First-principles data

Ni$_3$Na$_2$Se$_4$ (Fmmm)
functional: r²SCAN
volume: 20.4 Å³/atom

Zn$_2$Ba$_2$As$_2$O (P6$_3$/mmc)
functional: r²SCAN
volume: 23.3 Å³/atom

PtIr$_3$Y$_2$Si$_4$ (P$\bar{4}$m2)
functional: r²SCAN
volume: 16.7 Å³/atom

MgCaP (I4/mmm)
functional: r²SCAN
volume: 21.2 Å³/atom